Q: What does r²SCAN give for a dilute Si impurity in trigonal CHf6N2 (space group P-31m)?
A: The silicon heat of solution is 0.39 eV, the dissolution energy of silicon at saturation is 2.54 eV and the volume change per Si solute atom is 10.7 Å^3.

Task: estimate the r²SCAN result for a dilute Si impurity in tetragonal N3YZr2 (space group I4/mmm).
Answer: silicon heat of solution 1.34 eV, dissolution energy of silicon at saturation 3.07 eV and volume change per Si solute atom 15.1 Å^3

Task: estimate the r²SCAN result for a dilute Si impurity in tetragonal BHf5N4 (space group I4/m).
Answer: silicon heat of solution 1.99 eV, dissolution energy of silicon at saturation 3.60 eV and volume change per Si solute atom 13.7 Å^3